Q: What does rVV10 give for CTe14 in R-3m?
A: The lowest photon energy hν with α ≥ 10 μm⁻¹ is 0.784 eV, the R at 589 nm is 53.33 %, the real refractive index (589 nm) is 2.885, the k at 589 nm is 3.104, the real refractive index (193 nm) is 1.591 and the k at 193 nm is 1.594.

Q: What does DFT (r2SCAN) give for AuBi2S3F in P21/m (using the AgBi2S3F cell parameters)?
A: The lowest photon energy hν with α ≥ 10 μm⁻¹ is 1.441 eV, the R at 589 nm is 44.78 %, the real refractive index (589 nm) is 4.144, the k at 589 nm is 1.886, the real refractive index (193 nm) is 1.323 and the k at 193 nm is 2.047.

Q: What does hybrid DFT (HSE06) give for Na2ZnSiSe4 in I-42m?
A: The lowest photon energy hν with α ≥ 10 μm⁻¹ is 3.883 eV, the R at 589 nm is 15.00 %, the real refractive index (589 nm) is 2.264, the k at 589 nm is 0.000, the real refractive index (193 nm) is 2.089 and the k at 193 nm is 1.181.

Q: What does DFT-PBEsol give for Cs2NaSbF6 in Fm-3m?
A: The lowest photon energy hν with α ≥ 10 μm⁻¹ is 4.318 eV, the R at 589 nm is 7.604 %, the real refractive index (589 nm) is 1.762, the k at 589 nm is 0.000, the real refractive index (193 nm) is 1.781 and the k at 193 nm is 0.002.

Q: What does rev-vdW-DF2 give for CClN in I4mm (at 2 GPa)?
A: The lowest photon energy hν with α ≥ 10 μm⁻¹ is 6.068 eV, the R at 589 nm is 8.432 %, the real refractive index (589 nm) is 1.818, the k at 589 nm is 0.000, the real refractive index (193 nm) is 3.325 and the k at 193 nm is 1.569.

Task: estimate the mBJ result for InAl2As3 in Cm (ordered Imm2 structure).
Answer: lowest photon energy hν with α ≥ 10 μm⁻¹ 2.833 eV, R at 589 nm 29.65 %, real refractive index (589 nm) 3.391, k at 589 nm 0.041, real refractive index (193 nm) 1.417 and k at 193 nm 2.612

Task: estimate the hybrid DFT (HSE06) result for MgAsP in C222 (+1.5% shear deformation between [001] and [010]).
Answer: lowest photon energy hν with α ≥ 10 μm⁻¹ 2.810 eV, R at 589 nm 28.33 %, real refractive index (589 nm) 3.273, k at 589 nm 0.088, real refractive index (193 nm) 1.946 and k at 193 nm 2.340

Task: estimate the DFT-PBEsol result for chalcopyrite CuBSe2 (biaxially strained by -4.5% in the (001) plane, cell otherwise fixed).
Answer: lowest photon energy hν with α ≥ 10 μm⁻¹ 2.644 eV, R at 589 nm 33.56 %, real refractive index (589 nm) 3.754, k at 589 nm 0.043, real refractive index (193 nm) 2.632 and k at 193 nm 1.597

Q: What does DFT (r2SCAN) give for copper zinc silicon selenide in Pmn21 (P = 1 GPa)?
A: The lowest photon energy hν with α ≥ 10 μm⁻¹ is 2.612 eV, the R at 589 nm is 27.18 %, the real refractive index (589 nm) is 3.161, the k at 589 nm is 0.224, the real refractive index (193 nm) is 2.328 and the k at 193 nm is 1.992.

Q: What does DFT (r2SCAN) give for K2HfHF5 in Amm2 (P = 4 GPa)?
A: The lowest photon energy hν with α ≥ 10 μm⁻¹ is 6.038 eV, the R at 589 nm is 5.758 %, the real refractive index (589 nm) is 1.631, the k at 589 nm is 0.000, the real refractive index (193 nm) is 2.044 and the k at 193 nm is 0.644.

Task: estimate the DFT-PBEsol result for Ag2HfSeO6 in R3 (using the Ag2HfTeO6 cell parameters).
Answer: lowest photon energy hν with α ≥ 10 μm⁻¹ 1.434 eV, R at 589 nm 17.90 %, real refractive index (589 nm) 2.198, k at 589 nm 0.694, real refractive index (193 nm) 2.296 and k at 193 nm 0.891

Task: estimate the GW (G0W0 from r²SCAN) result for Sc3InO6 in R3 (using the Sc3VO6 cell parameters).
Answer: lowest photon energy hν with α ≥ 10 μm⁻¹ 6.579 eV, R at 589 nm 10.97 %, real refractive index (589 nm) 1.991, k at 589 nm 0.000, real refractive index (193 nm) 2.705 and k at 193 nm 0.073

Task: estimate the DD-RSH-CAM result for LiAg2Cl3 in Fmmm.
Answer: lowest photon energy hν with α ≥ 10 μm⁻¹ 6.270 eV, R at 589 nm 8.844 %, real refractive index (589 nm) 1.847, k at 589 nm 0.000, real refractive index (193 nm) 2.454 and k at 193 nm 0.284

Q: What does SCAN give for ordered In0.25Al0.75Se in P63mc?
A: The lowest photon energy hν with α ≥ 10 μm⁻¹ is 3.007 eV, the R at 589 nm is 23.84 %, the real refractive index (589 nm) is 2.908, the k at 589 nm is 0.017, the real refractive index (193 nm) is 1.873 and the k at 193 nm is 2.455.

Q: What does HSE06+D3(BJ) give for PO2 in Im-3?
A: The lowest photon energy hν with α ≥ 10 μm⁻¹ is 5.688 eV, the R at 589 nm is 8.269 %, the real refractive index (589 nm) is 1.807, the k at 589 nm is 0.000, the real refractive index (193 nm) is 2.073 and the k at 193 nm is 1.310.

Task: estimate the GW (G0W0 from HSE06) result for SiC2N4 in Pn-3m ((111) plane strained biaxially by +1.2%).
Answer: lowest photon energy hν with α ≥ 10 μm⁻¹ 7.740 eV, R at 589 nm 4.248 %, real refractive index (589 nm) 1.519, k at 589 nm 0.000, real refractive index (193 nm) 1.786 and k at 193 nm 0.000

Task: estimate the HSE06+D3(BJ) result for B3N2P in Fmm2 (P = 2 GPa).
Answer: lowest photon energy hν with α ≥ 10 μm⁻¹ 3.219 eV, R at 589 nm 20.72 %, real refractive index (589 nm) 2.671, k at 589 nm 0.002, real refractive index (193 nm) 1.962 and k at 193 nm 0.933

Task: estimate the rev-vdW-DF2 result for HfZrTiPtS8 in P2/m.
Answer: lowest photon energy hν with α ≥ 10 μm⁻¹ 1.203 eV, R at 589 nm 43.09 %, real refractive index (589 nm) 3.089, k at 589 nm 2.235, real refractive index (193 nm) 1.850 and k at 193 nm 1.815

Q: What does MS-B86bl give for ScSnIO6 in P312?
A: The lowest photon energy hν with α ≥ 10 μm⁻¹ is 1.993 eV, the R at 589 nm is 26.70 %, the real refractive index (589 nm) is 2.981, the k at 589 nm is 0.647, the real refractive index (193 nm) is 2.033 and the k at 193 nm is 1.990.

Task: estimate the r²SCANh result for CaZrN2 in P4/nmm.
Answer: lowest photon energy hν with α ≥ 10 μm⁻¹ 3.880 eV, R at 589 nm 19.43 %, real refractive index (589 nm) 2.576, k at 589 nm 0.000, real refractive index (193 nm) 2.303 and k at 193 nm 1.399

Task: estimate the v2-sregTM result for orthorhombic silver aluminate (+1.5% uniaxial deformation along [010]).
Answer: lowest photon energy hν with α ≥ 10 μm⁻¹ 3.707 eV, R at 589 nm 12.70 %, real refractive index (589 nm) 2.096, k at 589 nm 0.136, real refractive index (193 nm) 2.129 and k at 193 nm 0.768

Task: estimate the DFT (r2SCAN) result for CaLa2PbO6 in R-3.
Answer: lowest photon energy hν with α ≥ 10 μm⁻¹ 3.760 eV, R at 589 nm 13.82 %, real refractive index (589 nm) 2.184, k at 589 nm 0.000, real refractive index (193 nm) 2.822 and k at 193 nm 1.257

Q: What does DD-r²SCANH give for spinel nickel germanate (P = 5 GPa)?
A: The lowest photon energy hν with α ≥ 10 μm⁻¹ is 4.362 eV, the R at 589 nm is 11.60 %, the real refractive index (589 nm) is 2.033, the k at 589 nm is 0.000, the real refractive index (193 nm) is 2.563 and the k at 193 nm is 0.361.

Q: What does HLE17 give for silane in I-43m?
A: The lowest photon energy hν with α ≥ 10 μm⁻¹ is 8.822 eV, the R at 589 nm is 3.069 %, the real refractive index (589 nm) is 1.425, the k at 589 nm is 0.000, the real refractive index (193 nm) is 1.608 and the k at 193 nm is 0.000.